DFT results

compound  space group  system  method  remark  result
α-quartz silicon(IV) oxide  P3$_2$21  H interstitial paired with P replacing Si, spin-polarized, total moment 1 μB at charge state +1 and 0 μB at charge state 0, not the lowest-energy structure but a metastable one at charge state 0  DFT-r2SCAN  it has rearranged away from the named sites; one charge is never the lowest (negative U)  configuration-coordinate difference ΔQ between the q = +1 and q = 0 equilibrium geometries 2.98 amu^½ Å; peak atomic displacement for the +1/0 charge-state pair 0.72 angstrom
c-boron nitride  -  B on the N site, net spin moment: 2 μB for charge 0, 1 μB for charge -1  HISS  the spin is unsure; such values missed their lab check  vertical emission energy for recombination of a conduction band electron with the defect in charge state 0 2.81 eV; E$_{opt}$ (vertical), electron photoionization to the conduction band from charge -1 4.50 eV; vertical emission energy for radiative capture of a hole by the defect in charge state -1 2.15 eV; vertical excitation energy from the VBM to the defect level, initial charge state 0 3.85 eV
dicobalt silicide  Pnma  site-exchange disorder, S = 0.74 on a scale from 0 (random) to 1 (ordered), ferromagnetic start, no lattice vibrations, directional average  LDA + Kubo-Greenwood on PBEsol geometries  not checked against measurements; may be somewhat high, as the method gives the perfect crystal a resistivity too; the host has few or slow carriers, so it may be off severalfold; any ferromagnetism of this host is weak, and may not be real  spin-resolved residual resistivity for spin aligned with the starting magnetization 260 micro-ohm cm; residual electrical resistivity of the down-spin subband alone (initial moments taken as spin up) 390 micro-ohm cm
niobium(III) nitride  P$\bar{6}$m2  O interstitial, in 1 bar H$_2$O + 1 bar H$_2$, provided no compound precipitates  PBEsol on rescaled r²SCAN geometries  not checked against measurements  log10 of the oxygen solubility (atoms per host atom) at 100 °C -41.5; log10 of the oxygen solubility (atoms per host atom) at 400 °C -24.2; log10 of the oxygen solubility (atoms per host atom) at 800 °C -16.1
gaseous Co2(CO)8  -  name: dicobalt octacarbonyl  r²SCAN-D4//ωB97X-D3(BJ)  not checked against measurements; the double hybrid and the other functionals disagree  AEA 2.42 eV
IrAl$_3$  P6$_3$/mmc  Na$_3$As-type, uniaxial tension along [2$\bar{1}$$\bar{1}$0], other stress components relaxed  DFT-PBEsol  not checked against measurements; in r2SCAN an instability sets in before the peak  critical engineering strain ε$_c$ at peak tensile stress 25 %
hydrolysis of the W–O bond in the WO$_3$ cluster model WO$_2$(OH)-OWO$_2$OH by H2O in aqueous solution  -  pure-water hydrolysis, 6 explicit water molecules added  LC-ωPBE-D3(BJ)/SMD//B3LYP-D4  this method missed its lab check; the change with temperature is unreliable; the metal has fewer neighbors than in many solids, so may react far more easily than its film; the metal may hold too few waters; ωB97M-V's barriers on metals are below measured ones; forms with a further bridge, which can be much lower, were left out  log10 of the per-bond transition state theory rate in s⁻¹ at 80 °C in pure H2O 5.1; log10 of the per-bond transition state theory rate in s⁻¹ at 160 °C in pure H2O 6.4
silicon- and carbon-doped cubic rocksalt Al$_{0.67}$Sc$_{0.33}$N (4.17% of cation sites and 4.17% of anion sites, respectively)  -  0 GPa, Al$_{30}$Sc$_{16}$Si$_2$C$_2$N$_{46}$ quasirandom supercell, single configuration  r²SCAN+rVV10  not checked against measurements  unit-cell dimension a 4.215 angstrom
hydroxylated monoclinic HfO$_2$($\bar{1}$11) slab carrying 2.3 bridging and 2.3 terminal OH groups per square nanometer  -  band of the W-O stretch of O bonded to three Hf and W (mixed with the symmetric Hf-O stretch of O bonded to three Hf and W; one mode per cell) at the reacting site after the step O-H* + WF6 → O-WF5* + HF, lateral cell size 1.3 nm²  rev-vdW-DF2  other bonds also changed, which the equation doesn't show; the product may have lower forms  d$_{avg}$ of the bonds involved in the stretching mode 2.007 angstrom
bare Au(111)  -  ordered monolayer of the alcohol C10H5F17O (R-OH → RO* + ½ H2, R = 1H,1H,2H,2H-perfluorodecyl), 2.75 molecules per nm², 1 per cell  r²SCAN+rVV10 on rev-vdW-DF2 geometries  not checked against measurements; without the herringbone reconstruction  grafting energy per molecule from the vapour onto the ungrafted surface (favourable when negative) -0.07 eV; work function Φ of the uncoated substrate 5.28 eV
intermediate in the aqueous cleavage of the Si-O bond of Si(OSiH3)2(O⁻)-OSiH3 (a cluster model of SiO2 in an alkali) by HF2⁻  -  3 further explicit waters, etchant at 1 mol/L, associative path; at this point: adduct  ωB97M-V/SMD//B3LYP-D4  continuum solvation is poor at so high a charge  Si(central)–O(leaving) Wiberg index 0.66; IAO-derived charge of the silicon center 1.88 e; net atomic charge of the leaving O from IAO population analysis -1.02 e; WBI of the newly formed Si–F bond 0.46
gas-phase protolysis Mo((CH3)3CN)2Cl2 + N2H4 → Mo((CH3)3CN)2(NH2NH)Cl + HCl  -  -  PW6B95-D3(BJ)//ωB97X-D3(BJ)  the same calculation in ωB97M-V missed its lab check on activation energies  ΔH$_{TS}$ (298 K, singlet, step 1 of 2, vs. separated reactants) 2.3 kJ/mol
gas-phase dissociation LaCl2(OSiMe3)⁻ → LaCl2⁻ + OSiMe3  -  -  ωB97M-V//ωB97X-D3(BJ)  not checked against measurements  dissociation energy (T = 0 K) 5.60 eV
calcium difluoride  Fm$\bar{3}$m  Br hopping between interstitial positions, path: the lowest for long-range travel, charge +1  DFT-PBEsol  not checked against measurements  E$_m$ 1.10 eV; migration volume ΔV$_m$ = ∂E$_m$/∂P -4.3 Å³; strain derivative of the migration barrier for biaxial strain in the (001) plane (tensile positive), minimum over orientations 29 meV/%; highest slope of migration energy vs. tensile biaxial strain in the (001) plane among hop orientations 42 meV/%; lower limit over orientations of the slope of hopping barrier versus tensile strain, uniaxial loading along [110] -34 meV/%; largest (most positive) strain coefficient of the migration energy among orientations, under uniaxial tension along [110] 56 meV/%
splitting of surface-bound Ni(CH$_2$CHCH$_2$) into surface-bound Ni(CH$_2$CHCH) and one hydrogen adatom on the nickel/silicon-terminated (010) face of NiSi (b the shortest axis, c the longest)  -  -  rev-vdW-DF2  this method puts whole depositions too far uphill  energy of reaction with all species adsorbed separately 0.21 eV
GeH$_4$ on fluorinated anatase-phase TiO$_2$(101) with terminal and bridging F densities of 5.2 and 5.2 nm⁻²  -  adsorbed without dissociation, 0.86/nm²  HSE06-D3//r²SCAN+rVV10  not checked against measurements  adsorption energy (negative if bound) -0.27 eV